- a-InGaZnO4 cooled at a rate of 3 × 10¹² K/s, In atom (with a share of the trapped electrons; neighbours O at 2.06, 2.20, 2.27 and 2.54 Å; nearest metal In at 2.88 Å; 1.86 Å from the defect) at an O vacancy (charge 0; the missing O was bonded to 3 In; nearest metals In at 1.9 Å, In at 2.0 Å, In at 2.1 Å, Zn at 2.9 Å and Ga at 3.4 Å): r²SCAN (remark: not checked against measurements; a learned potential made the glass; with the core hole its sign may differ) initial-state ΔBE(In 1s) vs. the In mean in the defect-free film 0.54 eV, In 1s binding energy shift without final-state effects, relative to the same atom in the absence of the defect 0.27 eV